DFT results

Q: What does HSE06 with spin–orbit coupling give for a GaP0.8125Sb0.1875/In0.1875Al0.6875Ga0.125As0.75P0.25 heterostructure, strained to GaAs (001)?
A: The conduction-band edge of the second layer above that of the first layer is -0.00123 eV, the valence-band edge of the first layer above that of the second layer is 0.479 eV, the computed band gap Eg of the first layer is 1.46 eV and the computed band gap Eg of the second layer is 1.94 eV.

Q: What does r²SCAN+rVV10 with HSE06 band edges give for the K2SiF6(110)/NaCl(110) interface, fit 2?
A: The valence-band edge of the film above that of the substrate is -3.56 eV and the conduction-band edge of the film above that of the substrate is -0.0449 eV.

Task: estimate the r²SCAN+rVV10 with HSE06 band edges result for the SrMoO4(001)/Si(100) interface.
Answer: valence-band edge of the film above that of the substrate -3.63 eV and conduction-band edge of the film above that of the substrate 0.439 eV

Task: estimate the hybrid DFT (HSE06) result for SrCa2O3 (P-3m1).
Answer: computed energy band gap 5.00 eV

Q: What does r²SCAN+rVV10 give for the InAs(110)/ilmenite-type CaSnO3(01-12) interface?
A: The separation work is 0.665 J/m^2, the d_min (film–substrate) is 2.19 Å and the interface dipole is 0.897 eV.

Q: What does r²SCAN+rVV10 with HSE06 band edges give for the Au2O3(110)/hexagonal Si3N4(10-10) interface?
A: The valence-band edge of the film above that of the substrate is -0.101 eV and the conduction-band edge of the film above that of the substrate is -3.39 eV.

Q: What does r²SCAN+rVV10 give for Fm-3m PbSe(110) on P42/nmc HfO2(100)?
A: The separation work is 0.811 J/m^2, the d_min (film–substrate) is 2.34 Å and the interface dipole is 0.522 eV.

Task: estimate the HSE06 with spin–orbit coupling result for Mg0.125Zn0.875O/Cd0.25Zn0.75O on Mg0.125Zn0.875O(10−10) (remark: this method failed a lab check: barrier for holes).
Answer: valence-band edge of the first layer above that of the second layer -0.165 eV

Q: What does r²SCAN+rVV10 give for the TiC(100)/BaHfN2(001) interface (remark: this method failed a lab check: work of separation)?
A: The separation work is 1.09 J/m^2.

Q: What does r²SCAN with HSE06 band edges give for a HfSi2 contact to InAs(001) (remark: this method failed a lab check: a barrier's change between two contacts on one III–V crystal; this method failed a lab check: a barrier's change between two nitrides or other such compounds on Si or Ge)?
A: The ΦBn is -0.388 eV and the ΦBp is 0.637 eV.

Q: What does DFT (r2SCAN) give for a LaSi2 contact to Ge(110)?
A: The specific interface energy γi is 0.127 J/m^2.

Task: estimate the r²SCAN with HSE06 band edges result for a C49-TiSi2 contact to ZnTe(110) (remark: this method failed a lab check: a barrier's change between two contacts on one III–V crystal; this method failed a lab check: a barrier's change between two nitrides or other such compounds on Si or Ge).
Answer: ΦBn 1.17 eV and ΦBp 0.789 eV

Task: estimate the evGW0 result for Li2AlF5 (Cmcm).
Answer: computed energy band gap 13.79 eV

Q: What does r²SCAN+rVV10 give for the NiF2(101)/Mg2PN3(100) interface?
A: The separation work is 2.33 J/m^2, the d_min (film–substrate) is 1.91 Å and the interface dipole is 2.58 eV.

Q: What does r²SCAN+rVV10 give for ZnC4H2O4·2H2O (P21/c)?
A: The bulk modulus K is 42 GPa.

Task: estimate the r²SCAN+rVV10 result for the Al(111)/CsAuCl3(112) interface.
Answer: d_min (film–substrate) 2.22 Å and interface dipole -1.45 eV

Task: estimate the r²SCAN+rVV10 with HSE06 band edges result for the Li2CN2(100)/Sr2Sn(001) interface.
Answer: valence-band edge of the film above that of the substrate -3.32 eV and conduction-band edge of the film above that of the substrate 1.07 eV

Task: estimate the r²SCAN+rVV10 result for the cubic CdSe(111)A/Sb2Te3(0001) interface.
Answer: separation work 0.360 J/m^2, d_min (film–substrate) 3.20 Å and interface dipole 0.419 eV

Q: What does r²SCAN+rVV10 give for the Co2Si(001)/TiN(100) interface?
A: The separation work is 2.37 J/m^2, the d_min (film–substrate) is 1.89 Å and the ΔΦ (film relative to the substrate) is 2.02 eV.

Q: What does HSE06 with spin–orbit coupling give for an In0.25Ga0.75As/In0.125Al0.1875Ga0.6875As heterostructure, strained to GaAs (001)?
A: The conduction-band edge of the second layer above that of the first layer is 0.279 eV, the valence-band edge of the first layer above that of the second layer is 0.155 eV, the computed band gap Eg of the first layer is 0.950 eV and the computed band gap Eg of the second layer is 1.38 eV.

Q: What does r²SCAN+rVV10 with HSE06 band edges give for an Al(111) contact to Ag2BaSnSe4(001), fit 3 (remark: this method failed a lab check: a barrier's change between two metals on one substrate)?
A: The ΦBn is 0.720 eV and the ΦBp is 0.152 eV.

Task: estimate the r²SCAN+rVV10 result for the ZnGa2Te4(100)/ScNiBi(100) interface.
Answer: separation work 1.07 J/m^2, d_min (film–substrate) 2.41 Å and interface dipole 1.38 eV

Task: estimate the r²SCAN+rVV10 result for Fe(110) on ZrO2(111) (baddeleyite structure) (remark: this method failed a lab check: a work of adhesion's change between two substrates).
Answer: ideal work of separation (W_sep) 1.71 J/m^2, metal–substrate work of adhesion Wa (not exceeding 2σ_metal) 1.71 J/m^2 and Young's contact angle 113 degrees
When Fe on ZrO2 is measured, the work of adhesion is 1.37 J/m² (liquid metal, in Ar + H2, sessile drop contact angle).

Q: What does hybrid DFT (HSE06) give for spinel ZnIn2O4 (Fd-3m)?
A: The computed energy band gap is 2.95 eV.